Calculated properties

According to MS1, H_O (site 3 of 3) in C-type Lu2Si2O7 (1 in 28) (remark: doubtful: it includes the strain energy of another functional's geometry) has a substitution energy E_sub of 6.75 eV.

At the DFT (r2SCAN) level, O substituting for C (site 1 of 2) in Ti5C3P2 [R-3m] (1 in 12) shows a substitution energy E_sub of -3.49 eV.

At the PET-OMAD-S (machine-learned potential) level, Bi substituting for Hg in CdHgZn2Te4 [Cm] (1 in 4) shows a substitution energy E_sub of 0.83 eV.

At the DFT (PBEsol) level, Ca_Ba (site 2 of 2) in BaGaGe [#194] (1 in 12) shows a substitution energy E_sub of 0.27 eV.

At the hybrid DFT (HSE06) level, Se_P (4-fold site) in BaYMn4P4 [#123] (1 in 16) (remark: doubtful: it includes the strain energy of another functional's geometry) shows a substitution energy E_sub of -1.16 eV.

At the DFT (r2SCAN) level, Sb_Sn in SrLa2Sn2 [#127] (1 in 12) shows a substitution energy E_sub of -1.03 eV.

At the DFT (LDA) level, Cl_S (next to 2 As) in As2S5 [#43] (1 in 30) (remark: doubtful: it includes the strain energy of another functional's geometry) shows a substitution energy E_sub of 0.41 eV.

According to r²SCAN+rVV10, Ta_Mo in MoPd6Al [#123] (1 in 4) has a substitution energy E_sub of -2.09 eV.

According to DFT (PBEsol), As_Sb (site 2 of 3) in La2Pd3AuSb4 [#21] (1 in 12) has a substitution energy E_sub of -0.15 eV.

At the MACE-MPA-0 (machine-learned potential) level, Ag_Sr in SrAl4O7 [#15] (1 in 4) shows a substitution energy E_sub of 6.53 eV.

At the SevenNet-l3i5 (machine-learned potential) level, Sb_Te in Pb4SSe2Te [#10] (1 in 4) shows a substitution energy E_sub of 0.93 eV.

According to r²SCAN+rVV10, Mn_Fe in KFeO2 [#122] (1 in 8) has a substitution energy E_sub of -0.60 eV.

According to BLYP, Cd substituting for Na in CsNa2As [Pmmn] (1 in 16) (remark: doubtful: it includes the strain energy of another functional's geometry) has a substitution energy E_sub of 0.56 eV.

According to DFT (r2SCAN), Mn_Fe in Mg2FeTaO6 [#146] (1 in 4) (remark: not the ground state) has a substitution energy E_sub of -0.81 eV.

According to DFT (PBEsol), Mg substituting for Cu (site 1 of 2) in Cu3AsS4 [I-42m] (1 in 15) has a substitution energy E_sub of -1.55 eV.

According to r²SCAN+D3(BJ)-ATM, Sn_Nb in A15 Nb3Si [#223] (1 in 24) has a substitution energy E_sub of 0.53 eV.

According to DFT (LDA), As_S in MgZn3S4 [#215] (1 in 16) (remark: doubtful: it includes the strain energy of another functional's geometry) has a substitution energy E_sub of 3.38 eV.

At the MACE-MPA-0 (machine-learned potential) level, As_P in Rh4SiP [#166] (1 in 4) shows a substitution energy E_sub of 1.04 eV.

According to PET-OMat-S (machine-learned potential), Mo_Zr (site 2 of 2) in SrHfZr2N4 [#160] (1 in 8) has a substitution energy E_sub of 3.14 eV.

According to DFT (r2SCAN), Zn substituting for Ge in hexagonal Mn3Ge [P63/mmc] (1 in 6) has a substitution energy E_sub of 0.40 eV.

At the MACE-MPA-0 (machine-learned potential) level, Br_Se (site 1 of 7) in a sheet of In2Ga6Se7S (1 in 14) shows a substitution energy E_sub of 0.19 eV.

At the DFT (PBEsol) level, Hg_Tl in MgTl2CoF6 [#225] (1 in 6) shows a substitution energy E_sub of 1.96 eV.

According to DFT (PBEsol), Ni_Ir (next to 10 Ir and 2 Ti) in TiIr7 [#225] (1 in 28) has a substitution energy E_sub of 0.23 eV.

According to DFT (r2SCAN), Ca_Nb in Nb2AlC MAX phase [#194] (1 in 16) has a substitution energy E_sub of 2.17 eV.